Simulation summary

Task: estimate the r2SCAN meta-GGA result for an O atom (neighbours Ga at 1.79 Å (which has 4 O), Zn at 1.91 Å (4 O), Zn at 1.92 Å (4 O); 2.41 Å from the defect) at interstitial H (charge 0; as H on metal; nearest metals Zn at 1.8 Å, Zn at 2.0 Å, In at 2.3 Å, Ga at 2.7 Å and Ga at 3.1 Å) in amorphous InGaZnO4 quenched at 270 K/ps (remark: a learned potential made the glass; this form is never the stable one in HSE06).
Answer: isotropic ¹⁷O hyperfine constant a_iso -31.5 MHz, principal ¹⁷O hyperfine coupling constant of smallest magnitude -16.4 MHz, ¹⁷O HFC tensor principal value of intermediate magnitude -16.6 MHz and largest-magnitude ¹⁷O A-tensor principal component -61.6 MHz